With HSE06, we obtain for a Si dangling bond (backed by three O) with Al in place of the Si near the interface of SiO2 on Si0.5Ge0.5(001) strained to Si (d$_{int}$ = 3.2 Å (in a-SiO$_2$, from interface #2)) (remark: one site in one model; shallow levels aren't counted) a stable charge across the gap of Si0.5Ge0.5 of 0.00 e.